Simulation summary

N on O's site with added H near the interface of amorphous SiO₂ on amorphous InGaZnO₄ (model 2), depth in a-InGaZnO₄ = 3.5 Å, relative to interface 2 by TASK (remark: one site in one model; the glass itself may hold the carrier; the passivant doesn't stay bonded at the defect; includes a wider rearrangement of the stack; an unsure charge correction; its depth differs with its charge; the same calculation in HSE06 missed its lab check) => transition level above valence band of amorphous InGaZnO4 (+4/0) 0.12 eV